According to LAK, Hf-site Sc in O-enriched Mo(110)/m-HfO2(010)/Mo(110) (+5.6 O/nm²) (in m-HfO2, 3.2 Å from the outermost atomic plane of the electrode at interface 1, coordinated by 7 O, 9.4×10¹³ cm⁻²) (remark: one site in one model; not checked against measurements) has a formation enthalpy at the electrode's Fermi level, hcp scandium and hcp hafnium references of -0.17 eV.

According to DFT-PBEsol, a Ti vacancy in a stack of amorphous ZrO2 between TiN(001) electrodes with 5.2 more O per nm² (electrode termination layer at interface 1, bonded to 5 N and 1 O atoms, sheet density 8.6×10¹³/cm²) (remark: one site in one model; includes another atom's leaving its site; includes a wider rearrangement of the stack; not checked against measurements) has an E_f at the electrode's Fermi level vs. hcp Ti of 5.16 eV.